Computed values

Compound, Space group, Case, Theory, Result
half-Heusler ErNiSb, F-43m, 121Sb Mössbauer spectrum, r2SCAN, isomer shift against InSb (Sb) 2.29 mm/s; quadrupole coupling (Sb) 0.00 mm/s
CsSbH2Br8, P-1, 121Sb Mössbauer spectrum, r2SCAN+rVV10, isomer shift against InSb (Sb) 2.71 mm/s; quadrupole coupling (Sb) 1.04 mm/s; field gradient Vzz (Sb) -2.38 ×10²¹ V/m²; field gradient's asymmetry (Sb) 0.54
SbAsTe3, "Pnma, no. 62", 121Sb Mössbauer spectrum, r2SCAN+rVV10, isomer shift against InSb (Sb) -5.67 mm/s; quadrupole coupling (Sb) -2.04 mm/s; field gradient Vzz (Sb) 4.65 ×10²¹ V/m²; field gradient's asymmetry (Sb) 0.67
Fr3Sb2Cl9, "P-3m1, no. 164", 121Sb Mössbauer spectrum, r2SCAN+rVV10, isomer shift against InSb (Sb) -9.43 mm/s; quadrupole coupling (Sb) 2.52 mm/s; field gradient Vzz (Sb) -5.74 ×10²¹ V/m²; field gradient's asymmetry (Sb) 0.00
Y3SbAs2, "P-3m1, no. 164", 121Sb Mössbauer spectrum, r2SCAN+rVV10, isomer shift against InSb (Sb) 1.40 mm/s; quadrupole coupling (Sb) 0.17 mm/s; field gradient Vzz (Sb) -0.39 ×10²¹ V/m²; field gradient's asymmetry (Sb) 0.00
K2LiSbI6, "R3, no. 146", 121Sb Mössbauer spectrum, r2SCAN+rVV10, isomer shift against InSb (Sb) -8.53 mm/s; quadrupole coupling (Sb) -0.01 mm/s; field gradient Vzz (Sb) 0.022 ×10²¹ V/m²; field gradient's asymmetry (Sb) 0.00
V3CSb, "Cmcm, no. 63", 121Sb Mössbauer spectrum, r2SCAN, isomer shift against InSb (Sb) 1.85 mm/s; quadrupole coupling (Sb) -7.92 mm/s; field gradient Vzz (Sb) 18.1 ×10²¹ V/m²; field gradient's asymmetry (Sb) 0.46
ordered Ba3SbI1.5Br0.5, "C2/m, no. 12", 121Sb Mössbauer spectrum, r2SCAN+rVV10, isomer shift against InSb (Sb) 1.10 mm/s; quadrupole coupling (Sb) 1.43 mm/s; field gradient Vzz (Sb) -3.25 ×10²¹ V/m²; field gradient's asymmetry (Sb) 0.72
Ca10Bi3Sb3, "P-62m, no. 189", 121Sb Mössbauer spectrum, r2SCAN+rVV10, isomer shift against InSb (Sb) 1.36 mm/s; quadrupole coupling (Sb) 1.88 mm/s; field gradient Vzz (Sb) 4.29 ×10²¹ V/m²; field gradient's asymmetry (Sb) 0.99
K2USb2S6, "C2/m, no. 12", 121Sb Mössbauer spectrum, r2SCAN+rVV10, isomer shift against InSb (Sb) -8.74 mm/s; quadrupole coupling (Sb) 1.26 mm/s; field gradient Vzz (Sb) -2.87 ×10²¹ V/m²; field gradient's asymmetry (Sb) 0.84
Pr3SbO7, "Cmcm, no. 63", 121Sb Mössbauer spectrum, r2SCAN, isomer shift against InSb (Sb) 7.98 mm/s; quadrupole coupling (Sb) -5.24 mm/s; field gradient Vzz (Sb) 11.9 ×10²¹ V/m²; field gradient's asymmetry (Sb) 0.09
Rb3AlSb2, Ibam, 121Sb Mössbauer spectrum, r2SCAN+rVV10, isomer shift against InSb (Sb) 0.88 mm/s; quadrupole coupling (Sb) 7.83 mm/s; field gradient Vzz (Sb) -17.9 ×10²¹ V/m²; field gradient's asymmetry (Sb) 0.27
Pd7GeSb2, I4/mmm, 121Sb Mössbauer spectrum, r2SCAN, isomer shift against InSb (Sb) 1.41 mm/s; quadrupole coupling (Sb) 4.60 mm/s; field gradient Vzz (Sb) -10.5 ×10²¹ V/m²; field gradient's asymmetry (Sb) 0.00
RaGa2Sb2O7, "R32, no. 155", 121Sb Mössbauer spectrum, r2SCAN, isomer shift against InSb (Sb) -1.60 mm/s; quadrupole coupling (Sb) 14.90 mm/s; field gradient Vzz (Sb) -34.0 ×10²¹ V/m²; field gradient's asymmetry (Sb) 0.00
CdSnSbAs, "R3m, no. 160", 121Sb Mössbauer spectrum, r2SCAN+rVV10, isomer shift against InSb (Sb) -0.90 mm/s; quadrupole coupling (Sb) 6.94 mm/s; field gradient Vzz (Sb) -15.8 ×10²¹ V/m²; field gradient's asymmetry (Sb) 0.00
BeSiSb2, "I-42d, no. 122", 121Sb Mössbauer spectrum, r2SCAN+rVV10, isomer shift against InSb (Sb) 0.90 mm/s; quadrupole coupling (Sb) 12.74 mm/s; field gradient Vzz (Sb) -29.1 ×10²¹ V/m²; field gradient's asymmetry (Sb) 0.67